When CsAuSiSe3 (C2/m) is calculated with r²SCAN+rVV10, the formation energy is -0.76 eV/atom. We ran DFT (r2SCAN) on the Sr-Ir-Ga compound SrIr₂Ga₉ (P6/mmm, hexagonal) and found that its formation energy is -0.43 eV/atom. We ran DFT (r2SCAN) on the Y-Pt-In-Al compound Y₂Pt₄InAl (P-3m1, trigonal) and found that its formation energy is -1.15 eV/atom. When the lanthanum indium selenide La₃InSe₆ (Cmc2₁, orthorhombic) is calculated with r²SCAN+rVV10, the formation energy is -1.93 eV/atom. We ran DFT (r2SCAN) on ScPt2Cu (Pmmm) and found that its formation energy is -0.87 eV/atom. When KPF₆ (Fm-3m, cubic) is calculated with DFT (r2SCAN), the formation energy is -2.99 eV/atom. In experiments on KPF6 (phase not stated), the formation enthalpy is -2350.6 kJ/mol. We ran r²SCAN+rVV10 on C₁₂H₂₂Au₂Cl₆F₄P₂ (C2/m, monoclinic) and found that its formation energy is -0.39 eV/atom. We ran r²SCAN+rVV10 on the thallium uranium tin sulfide Tl₃USn₂S₆ (C2/m, monoclinic) and found that its formation energy is -0.83 eV/atom. When the rubidium tin vanadium fluoride RbSn₂VF₈ (P-1, triclinic) is calculated with r²SCAN+U+rVV10, the formation energy is -2.80 eV/atom. When CsNa2PuF6 (R3) is calculated with DFT (r2SCAN), the formation energy is -3.38 eV/atom. We ran DFT (r2SCAN) on the niobium vanadium molybdenum boride NbVMo₂B₄ (Amm2, orthorhombic) and found that its formation energy is -0.70 eV/atom. When V₄O₃F₉ (C2, monoclinic) is calculated with r²SCAN+U, the formation energy is -2.96 eV/atom. When Zr₅Si₂Bi₂ (Cmce, orthorhombic) is calculated with DFT (r2SCAN), the formation energy is -0.75 eV/atom. We ran DFT (r2SCAN) on Hf2InB2 (Cmmm) and found that its formation energy is -0.67 eV/atom. We ran DFT (r2SCAN) on the Ta-Al compound Ta₃Al₂ (P4₁32, cubic) and found that its formation energy is -0.30 eV/atom. When the lanthanum iridium silicide LaIr₂Si (Cmcm, orthorhombic) is calculated with DFT (r2SCAN), the formation energy is -1.07 eV/atom. When La4ZrP5 (I4) is calculated with r²SCAN+rVV10, the formation energy is -1.71 eV/atom. When Hf₃B₃C (Cmcm, orthorhombic) is calculated with DFT (r2SCAN), the formation energy is -0.98 eV/atom. We ran DFT (r2SCAN) on NdAlGe2O7 (P21/c) and found that its formation energy is -2.65 eV/atom. We ran DFT (r2SCAN) on the sodium manganese hafnium sulfide NaMnHfS₄ (Cm, monoclinic) and found that its formation energy is -1.42 eV/atom. When the Y-Co-In compound Y₂Co₂In (Cmmm, orthorhombic) is calculated with DFT (r2SCAN), the formation energy is -0.34 eV/atom. We ran r²SCAN+rVV10 on the thallium terbium telluride TlTbTe₂ (R-3m, rhombohedral) and found that its formation energy is -1.24 eV/atom. We ran DFT (r2SCAN) on V₄ZnC₂Sb (P-6m2, hexagonal) and found that its formation energy is -0.34 eV/atom. When the cerium cobalt germanide Ce₂CoGe (P2₁/m, monoclinic) is calculated with DFT (r2SCAN), the formation energy is -0.56 eV/atom.